First-principles data

With r2SCAN, we obtain for a neutral Co vacancy in ThCr2Si2-type SrCo2Si2 [I4/mmm] (25-atom cell) a mean radial shift ⟨Δr⟩ of the defect's first neighbours (negative if inward) of -0.257 Å and a greatest distance moved by any host atom of 0.308 Å. With r2SCAN, we obtain for a neutral In vacancy (6-fold site) in La2Zn2In3 [P21/m] (28-atom cell) a mean radial shift ⟨Δr⟩ of the defect's first neighbours (negative if inward) of 0.092 Å and a greatest distance moved by any host atom of 0.590 Å. With r2SCAN, we obtain for a neutral Se vacancy (site 3 of 3) in LaY4Se5 [R-3m] (30-atom cell) a mean radial shift ⟨Δr⟩ of the defect's first neighbours (negative if inward) of -0.035 Å and a greatest distance moved by any host atom of 0.059 Å. With r2SCAN, we obtain for a neutral arsenic-on-aluminum antisite defect (site 1 of 3) in Al₅GaAs₆ [P-4m2] (periodic cell with 48 atoms) a mean radial shift ⟨Δr⟩ of the defect's first neighbours (negative if inward) of 0.142 Å and a greatest distance moved by any host atom of 0.151 Å. With r2SCAN, we obtain for a neutral Sr vacancy in Sr2Pt4Ga3Bi [C222] (30-atom cell) a mean radial shift ⟨Δr⟩ of the defect's first neighbours (negative if inward) of -0.020 Å and a greatest distance moved by any host atom of 0.179 Å. With r2SCAN, we obtain for a neutral vanadium-on-titanium antisite defect (site 1 of 2) in VTi₃N₄ [Cmmm] (periodic cell with 32 atoms) a mean radial shift ⟨Δr⟩ of the defect's first neighbours (negative if inward) of 0.006 Å and a greatest distance moved by any host atom of 0.134 Å. With r2SCAN+D3(BJ), we obtain for a neutral Hg vacancy in HgO [C2/c] (36-atom cell) a mean radial shift ⟨Δr⟩ of the defect's first neighbours (negative if inward) of 0.826 Å and a greatest distance moved by any host atom of 0.851 Å. With r2SCAN, we obtain for a neutral aluminum vacancy in AlMgCa [C2/m] (periodic cell with 36 atoms) a mean radial shift ⟨Δr⟩ of the defect's first neighbours (negative if inward) of 0.031 Å and a greatest distance moved by any host atom of 0.118 Å. With r2SCAN, we obtain for a neutral barium vacancy (next to 4 Ba and 4 Ca) in Ca₂SrBa₉ [P4/mmm] (periodic cell with 24 atoms) a mean radial shift ⟨Δr⟩ of the defect's first neighbours (negative if inward) of -0.200 Å and a greatest distance moved by any host atom of 0.259 Å. With r2SCAN, we obtain for a neutral tantalum vacancy (next to 2 C and 1 N) in Ta₄CN [C2/m] (periodic cell with 36 atoms) a mean radial shift ⟨Δr⟩ of the defect's first neighbours (negative if inward) of 0.069 Å and a greatest distance moved by any host atom of 0.082 Å. With r2SCAN, we obtain for a neutral palladium vacancy in ordered TiPdNiIn₀.₅Al₀.₅ [P-4m2] (periodic cell with 32 atoms) a mean radial shift ⟨Δr⟩ of the defect's first neighbours (negative if inward) of -0.057 Å and a greatest distance moved by any host atom of 0.147 Å. Calculations on a neutral strontium vacancy in ScLa₃Sr₃Se₈ [R-3m] (periodic cell with 30 atoms) with r2SCAN yield a mean radial shift ⟨Δr⟩ of the defect's first neighbours (negative if inward) of 0.070 Å and a greatest distance moved by any host atom of 0.124 Å. With r2SCAN, we obtain for a neutral oxygen vacancy (next to 2 Bi and 2 Cu) in Bi₅Cu₂O₁₂ [C2/m] (periodic cell with 38 atoms) a mean radial shift ⟨Δr⟩ of the defect's first neighbours (negative if inward) of 0.090 Å and a greatest distance moved by any host atom of 0.353 Å. Calculations on a neutral potassium vacancy (site 2 of 3) in WK₃O₃F₃ [R3] (periodic cell with 30 atoms) with r2SCAN yield a mean radial shift ⟨Δr⟩ of the defect's first neighbours (negative if inward) of 0.104 Å and a greatest distance moved by any host atom of 0.286 Å. Calculations on a neutral platinum vacancy (11-fold site) in Sn₂Zn₃Pt₂ [P6₃/mmc] (periodic cell with 42 atoms) with r2SCAN yield a mean radial shift ⟨Δr⟩ of the defect's first neighbours (negative if inward) of -0.076 Å and a greatest distance moved by any host atom of 0.210 Å. With r2SCAN, we obtain for a neutral As vacancy (site 1 of 3) in La2AgCu3As4 [P-4m2] (30-atom cell) a mean radial shift ⟨Δr⟩ of the defect's first neighbours (negative if inward) of 0.051 Å and a greatest distance moved by any host atom of 0.274 Å.